First-principles data

| Compound | Symmetry | Case | Method | Result | measured |
|---|---|---|---|---|---|
| H3 Ni1 O7 S1 Y1 | #62 | - | r²SCAN+U | elastic constant (C11) 154 GPa; elastic constant (C12) 56.4 GPa; elastic constant (C13) 57.6 GPa; elastic constant (C22) 122 GPa; elastic constant (C23) 48.1 GPa; elastic constant (C33) 138 GPa | - |
| Ag1 Sc1 Zn4 | #191 | - | r²SCAN | volume 16.1 Å³/atom | - |
| In3 Ir1 Mg2 | #194 | - | r²SCAN | states at Fermi level with spin-orbit coupling 0.41 per eV per atom | - |
| Co1 Ga2 Zr6 | #189 | - | r²SCAN | electrons per atom (filled shells, Zr 4d) 3.0; band centre from the Fermi level (filled shells, Zr 4d) -1.53 eV; electrons per atom (filled shells, Co 3d) 7.9; band centre from the Fermi level (filled shells, Co 3d) -2.08 eV; electrons per atom (filled shells, Ga 4s) 1.2; band centre from the Fermi level (filled shells, Ga 4s) -6.37 eV | - |
| Cl7 Rb1 Sn2 Tl2 | #44 | - | r²SCAN+rVV10 | hole mass (along a) 0.22 m_e; hole mass (along c) 4.7 m_e | - |
| C12H6O3 | #15 | - | r²SCAN+rVV10 | electrons per atom (filled shells, C 2p) 2.7; band centre from the valence band top (filled shells, C 2p) -5.52 eV; electrons per atom (filled shells, H 1s) 0.7; band centre from the valence band top (filled shells, H 1s) -7.56 eV; electrons per atom (filled shells, O 2p) 4.1; band centre from the valence band top (filled shells, O 2p) -6.09 eV | - |
| Li2Ta4O11 | R-3c | - | r²SCAN | mean electron effective mass 1.40 m_e | - |
| potassium graphite | #70 | - | r²SCAN | permittivity at 633 nm (ε1) -1.7; permittivity at 633 nm (ε2) 0.49 | - |
| Tl4CeS4 | C2/m | - | r²SCAN+rVV10 | electron mass within layers 29 m_e; electron density of states mass 30 m_e; effective density of conduction states at 300 K 4e+21 per cm³; distance to the next conduction band 0.00 eV; hole mass 1.2 m_e; hole mass within layers 1.2 m_e | - |
| Cs4PtTe | P4/mmm | - | HSE | calculated least direct gap 2.27 eV; calculated band gap with spin-orbit coupling 1.86 eV; calculated least direct gap with spin-orbit coupling 1.86 eV | - |
| C14H12N2O5S | #4 | - | r²SCAN+rVV10 | electrons per atom (filled shells, N 2p) 2.9; band centre from the valence band top (filled shells, N 2p) -6.07 eV; electrons per atom (filled shells, S 3p) 1.6; band centre from the valence band top (filled shells, S 3p) -7.24 eV | - |
| Ga1 Ir2 Si1 Y1 | #129 | - | r²SCAN | interband ε2 (3 eV) 12; interband ε2 (5 eV) 7.4 | - |
| Bi1 O10 Ta1 W2 | #38 | - | r²SCAN | mean Bader charge (Bi) 1.97 e; mean Bader charge (Ta) 3.08 e; mean Bader charge (W) 3.17 e; mean Bader charge (O) -1.14 e | - |
| Cu1 Ge2 La1 Mg1 | #119 | - | r²SCAN | states at the Fermi level per eV per atom of its element (La 5d) 0.89; states at the Fermi level per eV per atom of its element (La 4f) 0.15; states at the Fermi level per eV per atom of its element (Cu 3d) 0.15; states at the Fermi level per eV per atom of its element (Ge 4s) 0.075; states at the Fermi level per eV per atom of its element (Ge 4p) 0.34 | - |
| copper molybdate-III | - | - | r²SCAN | shear modulus 53.3 GPa; Young's modulus 137 GPa; Poisson ratio 0.28; density 5.56 g/cm³; hydrostatic bulk modulus 74.6 GPa; universal anisotropy index 2.7 | bulk modulus = 67 GPa (α, powder, second-order Birch-Murnaghan fit, B0' fixed at 4, high-pressure XRD) |
| Sr3Au3Sn2 | Cmcm | 119Sn Mössbauer spectrum | r²SCAN | isomer shift against CaSnO3 or SnO2 (Sn) 1.98 mm/s; quadrupole splitting (Sn) -0.59 mm/s; field gradient Vzz (Sn) 6.52 ×10²¹ V/m²; field gradient's asymmetry (Sn) 0.76 | - |
| Pd14 Pt1 Zn1 | #38 | - | r²SCAN | magnetisation 0.24 T; spin polarisation at Fermi level -57 % | - |
| Li2Tl3MoF9 | P-3m1 | - | r²SCAN+U | energy above hull 30 meV/atom; density 6.66 g/cm³; formation energy with spin-orbit coupling -2.510 eV/atom | - |
| Al1 V1 Zr2 | #123 | - | r²SCAN | interband ε2 (0.5 eV) 43; interband ε2 (0.75 eV) 32; interband ε2 (1 eV) 25; interband ε2 (1.25 eV) 23; interband ε2 (1.5 eV) 25; interband ε2 (2 eV) 25 | - |
| Ag1 Au2 Pd1 | #225 | - | r²SCAN | reflectance (450 nm) 53 %; reflectance (550 nm) 55 %; reflectance (633 nm) 60 %; reflectance (650 nm) 61 % | - |
| Co1 F6 Fe1 | #2 | - | r²SCAN+U | mean electron effective mass 21.00 m_e | - |
| Br3 Cs1 Tl1 | #148 | - | r²SCAN+rVV10 | formation energy -1.28 eV/atom | - |
| Na4CoIr3S8 | R-3m | - | r²SCAN | hole mass (in the ab plane) 1.6 m_e; hole mass (along c) 1.4 m_e | - |
| As1 Cu3 Se4 | #215 | - | r²SCAN | shear modulus 21.6 GPa; Young's modulus 58.5 GPa; Poisson ratio 0.36; density 5.63 g/cm³; hydrostatic bulk modulus 68.6 GPa; universal anisotropy index 0.45 | As1 Cu3 Se4 (I-42m): shear modulus = 25.2 GPa (298 K, ultrasound), Young's modulus = 70 GPa (298 K), density = 5.74 g/cm³ (298 K, pycnometric) |
| Ba1 Bi1 O4 Rb1 | #107 | - | r²SCAN | mean electron effective mass 0.75 m_e | - |
| Ag6 Ga1 Zn1 | #2 | - | r²SCAN | electrons per atom (filled shells, Ag 4d) 9.8; band centre from the Fermi level (filled shells, Ag 4d) -4.94 eV; electrons per atom (filled shells, Zn 3d) 10; band centre from the Fermi level (filled shells, Zn 3d) -7.57 eV; electrons per atom (filled shells, Ga 4s) 1.5; band centre from the Fermi level (filled shells, Ga 4s) -6.18 eV | - |
| Al2 Ge2 La5 | #64 | - | r²SCAN | quadrupole coupling size (Ge) 18.4 MHz; highest NQR line (Ge) 3.05 MHz | - |
| Cr1 V1 W1 | #63 | - | r²SCAN | states at the Fermi level 0.44 per eV per atom | - |
| pyrite-type nickel diarsenide | #205 | - | r²SCAN | states at the Fermi level per eV per atom of its element (Ni 3d) 0.16; states at the Fermi level per eV per atom of its element (As 4s) 0.021; states at the Fermi level per eV per atom of its element (As 4p) 0.21 | - |
| ordered ScGa2.5Al0.5 | #55 | - | r²SCAN | electrons per atom (filled shells, Sc 3d) 2.1; band centre from the Fermi level (filled shells, Sc 3d) -2.31 eV; electrons per atom (filled shells, Ga 4s) 1.1; band centre from the Fermi level (filled shells, Ga 4s) -6.58 eV; electrons per atom (filled shells, Ga 4p) 2.1; band centre from the Fermi level (filled shells, Ga 4p) -3.85 eV | - |
| HfTi2TaN4 | P2/m | - | r²SCAN | absorption of a small sphere in water (400 to 700 nm) 50 μm²/μm³; absorption of a small sphere in water (700 to 1350 nm) 1.1 μm²/μm³ | - |
| Hf1 Mo1 N2 | #62 | - | r²SCAN | states at Fermi level with spin-orbit coupling 0.26 per eV per atom | - |